Task: estimate the rev-vdW-DF2 result for Zr3TiBi2P2 (space group P3m1).
Answer: density of states within about 0.2 eV of the Fermi level 0.360 states/eV per atom